Calculated properties

## Co in P6<sub>3</sub>/mmc, #194, step running along [-12-10] that results from misorientation towards (0001) on the (10-11) surface, 7-fold coordinated Co atom (cutoff 2.92 Å) on the unreconstructed (10-12) vicinal surface, monolayer-high steps, 5.5 Å wide terraces with closely spaced top two planes, edge termination second lowest in PBEsol energy, with 7-fold coordinated Co as its least coordinated atom
PBEsol results
outward displacement from the bulk site (normal to the vicinal surface): -0.14 Å
mean change in its bond lengths from the bulk: -2.1 %
centre of its occupied d states (relative to the Fermi level): -1.97 eV
atomic magnetic moment: 1.77 μB